| Formula | Symmetry | Case | Method | Remark | Result | observed |
|---|---|---|---|---|---|---|
| Ni3Pt3Fe7Mn | P4mm | - | DFT (r2SCAN) | - | formation energy from the elements -0.1 eV per atom | - |
| Nb10Si7 | P-31m | As substituting for Si (6-fold site), 1 in 14 | DFT (r2SCAN) | - | electronic density of states near the Fermi level (within about 0.4 eV) 0.475 states/eV per atom | - |
| Ca3RhCu | Pmmn | (001) surface, 12.9 Å film | rev-vdW-DF2 | - | electronic density of states near the Fermi level (within about 0.2 eV) 0.418 states/eV per atom | - |
| Rh3WTi4 | P4/mmm | - | DFT (r2SCAN) | - | electronic density of states near the Fermi level (within about 0.4 eV) 0.868 states/eV per atom | - |
| SnGe3S2Se2 | R3m | point defect Sn_Ge^× (site 2 of 3), 32-atom cell | HISS | - | computed energy separation between the highest filled and lowest empty states 0.110 eV | - |
| Sn3SeTe2 | P-3m1 | (11-20) surface, 4.4 Å film | N12-SX | - | computed minimum direct band gap 1.696 eV | - |
| Ga3NAs2 | C2221 | Pb substituting for Ga (next to 2 N), 1 in 12 | DFT (r2SCAN) | - | unit cell dimension a 5.363 Å; lattice parameter b 15.76 Å; c 5.381 Å; average nearest-neighbor distance at the 2-coordinate dopant site 2.401 Å; atomic volume change ΔΩ/Ω0 4.378 % | - |
| Pb5S3SeTe | Imm2 | - | DFT (r2SCAN) | - | unit cell dimension a 4.321 Å; lattice parameter b 6.167 Å; c 21.66 Å; mass density 7.703 g/cc; mean distance to the closest neighbouring atom 3.002 Å; shortest interatomic contact 2.948 Å | - |
| NiCaGe | P4/nmm | (1 0 0) slab, 10.3 Å film | DFT (r2SCAN) | - | E_surf 1.0 J m⁻² | - |
| Pt5Ti5Ge3Si2 | Imm2 | point defect Pt_Si^×, 30-atom cell, from the pure elements | optB88-vdW | doubtful: it includes the strain energy of another functional's geometry | ΔEf 2.3 eV | - |
| AlY2LaC | P2/m | point defect Ba_La, 1 in 6 | r2SCAN+SOC | doubtful: it includes the strain energy of another functional's geometry | substitutional energy 1.8 eV | - |
| BaSrZn2 | R3m | - | HSE12s | - | electronic density of states near the Fermi level (within about 0.4 eV) 0.874 states/eV per atom | - |
| B19 TiPd | Pmma | (100) surface, 9.1 Å film | HSE12s | - | work function Φ 4.1 eV | - |
| MnWTa2 | Fm-3m | - | DFT (r2SCAN) | - | unit cell dimension a 6.293 Å | - |
| VMgO3 | Cmcm | point defect Mn_Mg, 1 in 6 | DFT (PBEsol) | - | substitutional energy 3.0 eV | - |
| Mg4TeSeS10 | P-1 | - | rMGGAC | - | electronic density of states near the Fermi level (within about 0.4 eV) 0.216 states/eV per atom | - |
| PdGeS3 | Cmc2_1 | - | hybrid DFT (HSE06) | - | computed band gap 1.7 eV | - |
| V4SnC2Se | P-6m2 | (11-20) surface, 7.7 Å film | DFT (r2SCAN) | - | work function Φ 4.3 eV | - |
| ordered Sn0.0625Si0.4375Ge0.5 | Pmm2 | - | hybrid DFT (HSE06) | - | computed largest spacing between adjacent energy levels near the Fermi level 0.859 eV; computed energy separation between the highest filled and lowest empty states 0.859 eV | - |
| In3SeF7 | - | two-dimensional structure | HISS | doubtful | E_vac − E_CBM 3.7 eV | - |
| In4Ir5Fe | P4/mmm | - | hybrid DFT (HSE06) | - | net magnetic moment μ 0.4 Bohr magnetons per atom | - |
| CuInSnTe3Se | P1 | - | hybrid DFT (HSE06) | - | formation energy from the elements -0.4 eV per atom | - |
| Ni4CaSi6 | I-42m | - | MACE-MPA-0 (machine-learned potential) | - | formation energy from the elements -0.4 eV per atom | - |
| V3Mo3B4 | C2 | Ti substituting for V (6-fold site), 1 in 9 | r2SCAN+rVV10 | - | substitutional energy -0.3 eV | - |
| Zr3PtN | Cmcm | (110) surface, 9.6 Å film | DFT (r2SCAN) | - | mean distance to the closest neighbouring atom 2.306 Å; film thickness (nucleus to nucleus) 8.519 Å; shortest interatomic contact 2.066 Å | - |
| Pt4La2Mg3Ca | C222 | - | revTPSS | doubtful: it includes the strain energy of another functional's geometry | formation energy from the elements -0.7 eV per atom | - |
| Zr2O | P42/mnm | (001) surface, 8.1 Å film | DFT (r2SCAN) | - | mean distance to the closest neighbouring atom 2.157 Å; film thickness (nucleus to nucleus) 6.513 Å; shortest interatomic contact 2.073 Å | - |
| Cu3PdLa3 | C2 | - | DFT (PBEsol) | - | electronic density of states near the Fermi level (within about 0.4 eV) 0.847 states/eV per atom | - |
| M-yttrium niobate | - | point defect S_O (3-fold site), 1 in 16 | hybrid DFT (HSE06) | - | unit cell dimension a 7.188 Å; lattice parameter b 11.23 Å; c 5.140 Å; d_avg (doped site to nearest atom) 2.333 Å; atomic volume change ΔΩ/Ω0 4.871 % | - |
| Bi2AgO3F | P2_1/m | (0 1 0) slab, 8.9 Å film | HSEsol+SOC | - | E_vac − E_CBM 3.1 eV | - |
| sodium hexatitanate (Na2Ti6O13) | C2/m | - | hybrid DFT (HSE06) | - | computed largest spacing between adjacent energy levels near the Fermi level 4.652 eV; computed energy separation between the highest filled and lowest empty states 4.652 eV | band gap = 3.5 eV (powder) |
| TiHf3Se6Te2 | P2/m | point defect Sb_Se (next to 3 Hf), 1 in 24 | HSE12s | - | electronic density of states near the Fermi level (within about 0.4 eV) 0.160 states/eV per atom | - |